Calculated properties

HSE predicts that Cu2InAlSe2S2 in P1 has a calculated least direct gap of 1.73 eV and a calculated band gap with spin-orbit coupling of 1.72 eV.
HSE predicts that CuCsS in Pnma has a calculated least direct gap of 2.54 eV and a calculated band gap with spin-orbit coupling of 2.53 eV.
HSE gives VEu2F8 in P-1 a calculated least direct gap of 0.27 eV.
HSE predicts that CuDyEuS3 in Pnma (remark: 4f levels left out) has a calculated least direct gap of 1.51 eV.
In the lab, Zn2TiO4 (cubic inverse spinel, Fd-3m) shows an optical gap of 3.44 eV (direct Tauc plot, phase assigned within multiphase powder, diffuse reflectance Tauc plot). HSE predicts that Zn2TiO4 (zinc orthotitanate) in C2 has a calculated least direct gap of 4.09 eV and a calculated band gap with spin-orbit coupling of 3.95 eV.
As measured, SnAg2Te3 (phase not stated) has a band gap of 0.08 eV (thermal gap, transport). r2SCAN+rVV10 gives SnAg2Te3 in Cmc21 a calculated least direct gap of 0.24 eV and a calculated band gap with spin-orbit coupling of 0.07 eV.
HSE gives yavapaiite-type BaGeP2O8 in C2/m a calculated least direct gap of 6.65 eV and a calculated band gap with spin-orbit coupling of 6.54 eV.
r2SCAN+rVV10 predicts that Al2ZnBr8 in C2/m has a calculated least direct gap of 3.86 eV.
HSE gives PuCaKBr6 in P-31c a calculated least direct gap of 3.62 eV.
HSE gives Sr2CeTaO6 in P21/c a calculated least direct gap of 2.77 eV.
HSE predicts that C13H14N2O2 in P-1 has a calculated least direct gap of 4.42 eV and a calculated band gap with spin-orbit coupling of 4.40 eV.
HSE gives TiAlCa2Si2O9F in P-1 a calculated least direct gap of 4.88 eV and a calculated band gap with spin-orbit coupling of 4.87 eV.